Ag2ZnI4 (silver zinc iodide) [I-4]
functional: HISS+SOC
θD^el: 113.6 K

Pb3ZnSSe3 [Amm2]
functional: PET-OMAD-S (machine-learned potential)
θD^el: 159.0 K

Sr4ZnS5 [I4/mmm]
functional: PBEsol
θD^el: 329.4 K

CaRu2P2 [I4/mmm]
functional: PBEsol
θD^el: 495.2 K

SnGe2Si2 [R3m]
functional: PBEsol
θD^el: 361.0 K

Li2CdGeS2Se2 [C2]
functional: PBEsol
θD^el: 238.3 K

TiRhCu [C2/c]
functional: PBEsol
θD^el: 323.9 K

Ba3Sc4O9 [R-3]
functional: PBEsol
θD^el: 479.7 K

YSc2In3TeS5 [Cm]
functional: MACE-MPA-0 (machine-learned potential)
θD^el: 175.7 K

In3GaSb4 [Amm2]
functional: PBEsol
θD^el: 202.0 K

In2GaBAs4 [Pmm2]
functional: PBEsol
θD^el: 299.5 K

Al4C2SSe [I-4]
functional: PBEsol
θD^el: 588.7 K